First-principles data

Q: What does r2SCAN give for Cd₂OS [Cm]?
A: The elastic constant C46 is 5.2 GPa.

Task: estimate the r²SCAN+rVV10 result for C₁₀H₁₂N₂O₅ [P2₁].
Answer: splitting of the top two valence bands 0.00 eV

Task: estimate the r²SCAN+rVV10 result for chalcopyrite cadmium tin arsenide.
Answer: interband contribution to ε2 at 0.5 eV 2.5, interband contribution to ε2 at 0.75 eV 2.6, interband contribution to ε2 at 1 eV 3.0, interband contribution to ε2 at 1.25 eV 3.7, interband contribution to ε2 at 1.5 eV 5.3 and interband contribution to ε2 at 2 eV 14

Q: What does r2SCAN give for V₃Nb₃Sb₂ [Pmm2]?
A: The atomic volume is 16.7 Å³/atom.

Q: What does r2SCAN give for ZnPd₂MgLa [I4̄m2] (remark: metallic, and in good metals electrons carry most of the heat)?
A: The electron thermal conductivity ke at 300 K (WF law) is 42 W m-1 K-1, the B/G ratio is 4.41, the speed of longitudinal sound waves is 3.91 km/s, the sound velocity vT (shear mode) is 1.63 km/s, the Debye velocity is 1.84 km/s, the Debye temperature is 201 K and the theoretical minimum κL is 0.54 W m-1 K-1.

Q: What does r2SCAN give for C6H6N4O3Pb [P21/c]?
A: The r2SCAN gap without SOC is 2.35 eV.

Q: What does r2SCAN give for Ir₉NiV₂ [P4/mmm]?
A: The D(EF) is 0.86 per eV per atom.

Task: estimate the r2SCAN result for AlCoFeZr [F4̄3m].
Answer: n(Al 3p) per atom summed over filled states 2.5 and occupied Al 3p band center relative to the Fermi level -2.90 eV

Task: estimate the HSE06 result for CuLi₄NBr₂ [Immm].
Answer: theoretical min. direct gap 2.43 eV and theoretical energy gap including spin-orbit interaction 2.40 eV

Q: What does GW (G0W0 from r²SCAN) give for BeCd₃Se₄ [P4̄3m]?
A: The theoretical min. direct gap is 2.38 eV, the Z_VBM is 0.78, the quasiparticle weight at the conduction band minimum is 0.81, the theoretical energy gap including spin-orbit interaction is 2.27 eV and the theoretical lowest direct bandgap including spin-orbit interaction is 2.27 eV.

Q: What does r2SCAN give for PaPuS3 [Pnma]?
A: The atomic volume is 22.5 Å³/atom.

Q: What does r2SCAN give for Pt₄RuNi₅ [P4/mmm]?
A: The average QTAIM atomic volume of Ni is 9.9 Å3, the average QTAIM atomic volume of Ru is 14.1 Å3 and the average QTAIM atomic volume of Pt is 16.2 Å3.